## L21 Co₂VGa
r²SCAN + SOC results
spin magnetization: 0.50 T
expt.: saturation moment per atom 0.49 μB

## ordered Sc₁.₅In₀.₅N in P6₃/mmc
r²SCAN results
N 2p orbital occupancy per atom: 4.2
barycentre of the filled part of the N 2p band referenced to the Fermi energy: -4.05 eV

## Ca4Pt2Ag in R-3m
r²SCAN results
volume-specific absorption cross-section σ_abs/V of a small sphere in H₂O (400–700 nm): 31 μm²/μm³
volume-specific absorption cross-section σ_abs/V of a small sphere in H₂O (700–1350 nm): 7.1 μm²/μm³

## Sr₃Ga₂ in I4/mmm
r²SCAN+rVV10 results
product of resistivity and electron mean free path along the least favourable axis: 65.1 ×10⁻¹⁶ Ω m²

## Ba₃ScSb₂O₉ in P3̄m1
r²SCAN results
N(E_F) with SOC: 0.11 per eV per atom

## TlH₂AsO₄ in Fdd2
r²SCAN results
energy separation between the two highest valence bands: 0.00 eV

## CoIr₂Al₄ in R3̄m
r²SCAN results
μ_0M: 0.11 T
spin polarization of the density of states at the Fermi level: -42 %

## AuGe₂Se₂ in C2/m
HSE06 results
calculated E_g^SOC: 0.00 eV

## HfPd8Ga2 in C2/m
r²SCAN results
EFG V_zz (Hf): -4.24 ×10²¹ V/m²
asymmetry parameter η of the Hf EFG tensor: 0.41
unsigned quadrupole coupling constant (QCC) of Hf: 345 MHz
frequency of the uppermost Hf NQR line: 72.7 MHz
EFG V_zz (Ga): 4.42 ×10²¹ V/m²
asymmetry parameter η of the Ga EFG tensor: 0.70

## Ca₃YCo₈P₈ in P4/mmm
r²SCAN results
Ca 3d partial density of states at the Fermi level per eV per Ca atom: 0.25
Y 4d partial density of states at the Fermi level per eV per Y atom: 0.41
Co 3d partial density of states at the Fermi level per eV per Co atom: 0.56
P 3p partial density of states at the Fermi level per eV per P atom: 0.20

## Tl₂Np₂ZrSe₆ in C2/m
r²SCAN+rVV10 shifted to the HSE06 gap results
calculated optical absorption onset relative to E_g: 0.54 eV
direct absorption onset at α = 10 μm⁻¹: 1.71 eV
α at 589 nm (direct transitions only): 32 per μm
theoretical maximum power conversion efficiency of a 0.5 μm thick solar cell from direct absorption: 17.6 %

## CaYPt in P6̄2m
r²SCAN results
μ_0M: 0.031 T
spin polarization of the density of states at the Fermi level: 7 %